First-principles data

beta-Ga2O3 (C2/m), Fe on Ga's site, octahedral Ga site, charge +1, 2 unpaired electrons
functional: PBEsol
remark: sensitive to a small gap between the defect's levels
stretching force constant between Fe and O (the nearest O): 7.5 eV/Å²
stretching force constant between Fe and O (the 2nd to 3rd nearest O): 7.9 eV/Å²
stretching force constant between Fe and O (the 4th nearest O): 5.4 eV/Å²
stretching force constant between Fe and O (the 5th to 6th nearest O): 3.4 eV/Å²